Calculated properties

| Crystal | Space group | Functional | Result |
|---|---|---|---|
| L12 Ni3Pt | Pm-3m, no. 221 | PBEsol+DMFT | largest long-lived d-shell local moment in the paramagnetic state 0.308 μB; instantaneous d-shell moment (maximum over sites) 1.053 μB; quasiparticle mass enhancement 1.951 |
| MnCoFe2Ni2 | P2/m | PBEsol+DMFT | largest long-lived d-shell local moment in the paramagnetic state 2.038 μB; instantaneous d-shell moment (maximum over sites) 2.736 μB |
| Ni3Co3Ir | R3m, no. 160 | PBEsol+DMFT | largest long-lived d-shell local moment in the paramagnetic state 0.971 μB; instantaneous d-shell moment (maximum over sites) 1.687 μB; quasiparticle mass enhancement 2.255 |
| Ni3Rh5 | Cmmm, no. 65 | PBEsol+DMFT | largest long-lived d-shell local moment in the paramagnetic state 0.278 μB; instantaneous d-shell moment (maximum over sites) 1.304 μB; quasiparticle mass enhancement 1.539 |